Computed values

Calculations on NbTe₃ (No. 11) with r2SCAN+rVV10 yield a resistivity–mean free path product along the worst axis of 205 ×10⁻¹⁶ Ω m².

With r2SCAN, we obtain for La₃CoPt (No. 14) a resistivity–mean free path product along the worst axis of 37.2 ×10⁻¹⁶ Ω m².

Calculations on BaAg₂Zn (No. 160) with r2SCAN yield a resistivity–mean free path product along the worst axis of 30.9 ×10⁻¹⁶ Ω m².

Calculations on Hf₅TaRu₆ (No. 71) with r2SCAN yield a resistivity–mean free path product along the worst axis of 18.9 ×10⁻¹⁶ Ω m².

Calculations on Rb₃Na₄Au₄ (No. 71) with r2SCAN yield a resistivity–mean free path product along the worst axis of 66.6 ×10⁻¹⁶ Ω m².

With r2SCAN, we obtain for Pd₂Ga₃ (No. 164) a resistivity–mean free path product along the worst axis of 20.1 ×10⁻¹⁶ Ω m².

With r2SCAN, we obtain for HfZrAuN (No. 63) a resistivity–mean free path product along the worst axis of 48.2 ×10⁻¹⁶ Ω m².

With r2SCAN, we obtain for CoPdAu (No. 129) a resistivity–mean free path product along the worst axis of 13.2 ×10⁻¹⁶ Ω m² and a transport spin polarisation of 57 %.